First-principles data

Sn2Ge3S2Te3 [Cm, #8], ε_[100] = -1%, uniaxial | HSE06 hybrid DFT | volume per atom 27 Å³/atom
Mg2HfZrN4 [P2/m] | r2SCAN meta-GGA | hole effective mass (harmonic mean over directions) 0.485 m_e
YCo2BSi [I4mm, #107] | DFT (PBEsol) | calculated bandgap energy 0.0 eV
FrScSe2 [P63/mmc] | HSE06 hybrid DFT | heat of formation -1.7 eV/atom
MgZnSb2O7 [C2, #5] | r2SCAN-L | heat of formation -1.7 eV/atom
Y4GePTe2 [P2/m] | DFT (PBEsol) | average DOS within approximately ±0.4 eV of the Fermi level 0.281 states/eV per atom | maximum phonon frequency at Γ (simulation cell) 278.2 cm-1
NbMo2Cu [P4/mmm] | r2SCAN meta-GGA | volume per atom 15 Å³/atom
ordered CuIn0.2Al0.8 [P4/mmm, #123] | r2SCAN meta-GGA | average DOS within approximately ±0.2 eV of the Fermi level 0.260 states/eV per atom
Ca2LaNbO6 [R3] | optB88-vdW | volume per atom 15 Å³/atom
RhCuGa2 [I-4m2, #119] | DFT (PBEsol) | heat of formation -0.4 eV/atom
LaLuY2O6 [Pm, #6], +1% [100] uniaxial strain, lateral dimensions fixed | r2SCAN meta-GGA | calculated bandgap energy 4.4 eV
PbZn3Te4 [R3m, #160], fixed HgZn3Te4 cell | HSE06 hybrid DFT | calculated direct gap Eg,dir 1.536 eV